According to r²SCAN+rVV10, Ag2IrF8 (space group C2/m) has an elastic constant C11 of 83.1 GPa, an elastic constant C12 of 4.3 GPa, an elastic constant C13 of 34.6 GPa, an elastic constant C22 of 72.3 GPa, an elastic constant C23 of 12.1 GPa and an elastic constant C33 of 111 GPa.